InGaZnO4 (amorphous, quench rate = 3 K/ps), O atom (of a hydroxyl; neighbours Ga at 1.95 Å (which has 5 O), In at 2.14 Å (6 O); H at 0.982 Å; 0.98 Å from the defect) at interstitial H (charge +1; as a hydroxyl; nearest metals Ga at 2.3 Å, Ga at 2.7 Å, In at 2.8 Å, Zn at 2.9 Å and In at 3.0 Å), smeared by 1 eV, energy axis anchored to the peak position measured for ZnO / r²SCAN with a full core hole (remark: such values missed their lab check; a learned potential made the glass; includes a lasting rearrangement of the glass) / O K-edge absorption threshold (taken at a cross-section of 0.25 Mb): 533.42 eV / absorption-weighted mean photon energy ⟨E⟩ at the O K edge from 528 to 548 eV: 539.64 eV / O K-edge XAS peak position (1st of 2 peaks): 535.8 eV / O K-edge photoabsorption peak location (no. 2 of 2): 538.4 eV